Calculations on LiSrSb in P4/nmm with PBEsol yield a shear modulus (VRH average) of 25.27 GPa, a VRH Young's modulus of 61.49 GPa, a C11 of 77.68 GPa, a C12 of 14.38 GPa and a C13 of 24.40 GPa. Calculations on TiSnS4 in P2221 with PET-MAD-S 1.6 (machine-learned potential) yield a shear modulus (VRH average) of 10.54 GPa, a VRH Young's modulus of 25.69 GPa, an isotropic Poisson ratio (VRH) of 0.218, a polycrystalline longitudinal elastic wave velocity vl of 3.121 km/s, a polycrystalline shear wave velocity of 1.874 km/s and a θD from the mean sound velocity of 205.3 K. With MACE-MPA-0 (machine-learned potential), we obtain for RhNiAl2 in Cmmm a shear modulus (VRH average) of 77.27 GPa, a VRH Young's modulus of 203.6 GPa, a C11 of 313.2 GPa, a C12 of 81.99 GPa, a C13 of 152.0 GPa and a C33 of 280.0 GPa. Calculations on Cd2Mg2STeSe2 in Amm2 with PET-MAD-S 1.6 (machine-learned potential) yield a shear modulus (VRH average) of 16.42 GPa, a VRH Young's modulus of 44.04 GPa, a frequency of the highest optical mode at Γ in the computed cell of 310.9 1/cm, an energy of mixing ΔE_mix (reference states: Cd2Mg2SSe3 and Cd2Mg2STe3, both in space group Amm2) of 16.46 meV atom⁻¹, an isotropic Poisson ratio (VRH) of 0.341 and a polycrystalline longitudinal elastic wave velocity vl of 3.954 km/s. Calculations on TaRh2Al in P4/mmm with PET-MAD-S 1.6 (machine-learned potential) yield a shear modulus (VRH average) of 90.51 GPa, a VRH Young's modulus of 236.5 GPa, a C11 of 342.9 GPa, a C12 of 104.8 GPa, a C13 of 153.7 GPa and a C33 of 327.2 GPa. With Stillinger-Weber (force field), we obtain for CdHg3SeTe3 in R3m a shear modulus (VRH average) of 16.81 GPa, a VRH Young's modulus of 44.79 GPa, a C11 of 69.06 GPa, a C12 of 33.94 GPa, a C13 of 30.96 GPa and a C33 of 71.27 GPa. With EAM (force field), we obtain for Ti5Ta in P-62m (remark: doubtful: the cell is unstable against strain in DFT) a shear modulus (VRH average) of 31.73 GPa, a VRH Young's modulus of 86.82 GPa, a C11 of 145.4 GPa, a C12 of 103.9 GPa, a C13 of 69.77 GPa and a C33 of 211.2 GPa. Calculations on FeNi4 in I4/m with MEAM (force field) yield a shear modulus (VRH average) of 83.67 GPa, a VRH Young's modulus of 217.5 GPa, an isotropic Poisson ratio (VRH) of 0.300, a polycrystalline longitudinal elastic wave velocity vl of 5.824 km/s, a polycrystalline shear wave velocity of 3.115 km/s and a θD from the mean sound velocity of 463.1 K. With PBEsol, we obtain for MgHg3SeTe3 in Amm2 a shear modulus (VRH average) of 12.87 GPa, a VRH Young's modulus of 35.03 GPa, a frequency of the highest optical mode at Γ in the computed cell of 259.8 1/cm, an isotropic Poisson ratio (VRH) of 0.361, a polycrystalline longitudinal elastic wave velocity vl of 2.928 km/s and a polycrystalline shear wave velocity of 1.366 km/s. Calculations on In4Ga3Sb7 in R3m with PET-OMAD-S (machine-learned potential) yield a shear modulus (VRH average) of 22.41 GPa, a VRH Young's modulus of 57.53 GPa, a C11 of 77.80 GPa, a C12 of 28.71 GPa, a C13 of 25.52 GPa and a C33 of 84.39 GPa. With r²SCAN, we obtain for Ba2P in Pnnm a shear modulus (VRH average) of 9.41 GPa, a VRH Young's modulus of 25.00 GPa, an isotropic Poisson ratio (VRH) of 0.329, a polycrystalline longitudinal elastic wave velocity vl of 3.181 km/s, a polycrystalline shear wave velocity of 1.607 km/s and a θD from the mean sound velocity of 149.2 K. With PET-OMat-S (machine-learned potential), we obtain for CdAg2ZrS4 in I-4 a shear modulus (VRH average) of 10.04 GPa, a VRH Young's modulus of 28.30 GPa, a C11 of 60.45 GPa, a C12 of 47.12 GPa, a C13 of 47.82 GPa and a C33 of 59.95 GPa. With PET-MAD-S 1.6 (machine-learned potential), we obtain for Ti4InAlC2 in P-6m2 a shear modulus (VRH average) of 104.0 GPa, a VRH Young's modulus of 247.6 GPa, a C11 of 279.9 GPa, a C12 of 66.31 GPa, a C13 of 64.71 GPa and a C33 of 248.2 GPa. Calculations on SrCu2Te2 in I4/mmm with PET-MAD-S 1.6 (machine-learned potential) (remark: doubtful: the cell is unstable against strain in DFT) yield a shear modulus (VRH average) of 10.24 GPa, a VRH Young's modulus of 28.80 GPa, a C11 of 106.8 GPa, a C12 of 15.12 GPa, a C13 of 30.83 GPa and a C33 of 90.87 GPa. With PET-OMat-S (machine-learned potential), we obtain for V5Ru3 in Cmmm a shear modulus (VRH average) of 103.1 GPa, a VRH Young's modulus of 268.9 GPa, an isotropic Poisson ratio (VRH) of 0.304, a polycrystalline longitudinal elastic wave velocity vl of 6.525 km/s, a polycrystalline shear wave velocity of 3.461 km/s and a θD from the mean sound velocity of 484.2 K. With PBEsol, we obtain for K3AlGa2Sb3H3 in Cm a shear modulus (VRH average) of 16.29 GPa, a VRH Young's modulus of 40.79 GPa, a frequency of the highest optical mode at Γ in the computed cell of 1540 1/cm, an energy of mixing ΔE_mix (reference states: KAlSbH and KGaSbH, both in space group R3m) of 1.489 meV atom⁻¹, an isotropic Poisson ratio (VRH) of 0.252 and a polycrystalline longitudinal elastic wave velocity vl of 3.702 km/s.